Simulation summary

crystal; symmetry; system; method; remark; result
(100)-oriented Y3Ni2Si2 surface; Immm, No. 71; 10.0 Å thick film; GGA-PBEsol; -; N(E) within ~0.2 eV of E_F 0.858 states/eV per atom
CrNi2; I4/mmm, No. 139; -; r²SCAN; -; "N(E) within ~0.2 eV of E_F 1.089 states/eV per atom; Fermi-surface average of v_F 2.997 10⁵ m/s"
Ca2YGa6; P6/mmm, No. 191; -; GGA-PBEsol; doubtful; N(E) within ~0.2 eV of E_F 0.433 states/eV per atom
(001)-oriented WPd12 surface; Im-3, No. 204; 11.0 Å thick film; GGA-PBEsol; -; N(E) within ~0.2 eV of E_F 1.120 states/eV per atom